unsupported (001) nanosheet comprising 12 cationic layers of orthorhombic Pca21-HfO2, without surface passivation, polar axis along [001], surfaces designated by the film's polarization as cut
functional: one-shot HSE06 on r2SCAN+rVV10 orbitals and geometries
remark: not checked against measurements
bulk energy of the parent phase with respect to monoclinic P21/c bulk: 71.9 meV per cation

freestanding (112)-oriented tetragonal ZrO2 (P42/nmc) thin film with a thickness of 6 cation layers, orientation given in the axes of a 3.6 × 3.6 × 5.2 Å cell, both faces clean, constrained to its original symmetry
functional: HSE06 on r2SCAN+rVV10 geometries
remark: not checked against measurements
bulk energy of the parent phase with respect to monoclinic P21/c bulk: 95.3 meV per cation